DFT results

Formula  Symmetry  System  Theory  Remark  Electron effective mass [m_e]
HfZrSn2Se8  -  sheet, on the lattice of HfZrSn2S8  LDA  -  0.45
rhombohedral CNNaO  R3m, No. 160  -  LDA  -  0.65
tetragonal ordered Zr0.25Ti0.75O2  P-4m2, No. 115  -  r²SCAN  -  0.74
orthorhombic BaGeO6Zr2  Pmm2, No. 25  -  PBE  -  1.01
cubic ordered Mg0.75Cd0.25S  P-43m, No. 215  -  GLLB-SC  -  0.28
HfSiC2  P3m1  -  PBE  doubtful  0.69
ScInN2  P4/mmm  -0.75% uniaxial strain along [001]  optB88-vdW  doubtful: the gap is so narrow that the bands may be inverted  0.08
orthorhombic Al2B2N3P  Pmm2, No. 25  under 2 GPa pressure  SCAN  -  0.42
monoclinic Ag3O4P  C2/c, No. 15  ε_biax = -2% in the (010) plane  LDA  -  0.60
SeTeW  -  2D slab, biaxial in-plane strain ε = -1%  WC  -  0.51
orthorhombic GeCP2H5I3  Amm2, No. 38  in the SnCP2H5I3 lattice  LAK  -  0.41
Mg2SnGeO6  R3  -1% biaxial strain in the (11-20) plane  PBE+D3(BJ)  -  0.32
monoclinic N8Si5Zr  Pm, No. 6  -  GFN1-xTB (tight binding)  doubtful  4.71
monoclinic ordered MoS0.25Se1.75  Pm, No. 6  ε_biax = +1.5% in the (001) plane  r2SCAN+D3(BJ)  -  0.67
monoclinic Mg4O8SnZr  P2/m, No. 10  -  rev-vdW-DF2  -  0.41
Sr2SnMnO6  P-3m1  -  PBEsol  not the ground state; doubtful  1.32
tetragonal AuO4Re  I4_1/a, No. 88  -  PBEsol  doubtful: it relaxed to a cell whose proportions differ from the given one's by over 8%  0.61
hexagonal C2SiZr  P6_3mc, No. 186  -  PBE  -  0.24
MgCdS2  R-3m  -2.4% uniaxial strain along [11-20]  PBE+D4  doubtful  0.29
rock-salt CaS  Fm-3m  -0.75% biaxial strain in the (001) plane  r²SCAN  doubtful  0.42
trigonal AsS9Sb2Tl9  P3m1, No. 156  ε_biax = +2% in the (11-20) plane  PBE  -  0.62
rhombohedral HfNiO3  R3c, No. 161  in the NiTiO3 lattice  mBJ  doubtful  5.90
CdZn5S3Se3  Cm  +1.5% biaxial strain in the (100) plane  LDA  -  0.12
monoclinic Ge5Se2SnTe4  Cm, No. 8  -  AM05  doubtful  0.29
hexagonal ordered AlSe0.5S0.5  P-6m2, No. 187  -  LDA  -  0.48
orthorhombic CaIPSr  Pmm2, No. 25  -  PBEsol  -  0.31
monoclinic ordered Sn0.5Si0.5O2  Pc, No. 7  ε_biax = +1.5% in the (001) plane  PBEsol  -  0.59
trigonal ordered Cs0.5Li1.5O  P-3m1, No. 164  -  PBE  -  0.49
Y2AlBN4  Cm  -  r²SCAN  -  0.38
GeTiO3  Pm-3m  -  WC+SOC  doubtful  0.27
rhombohedral C2MgNa2O6  R-3, No. 148  under 2.5 GPa pressure  r²SCAN  -  1.23
trigonal ordered Cd0.5Zn0.5S  P3m1, No. 156  [1-100] axis strained uniaxially by +1.5%  WC  -  0.13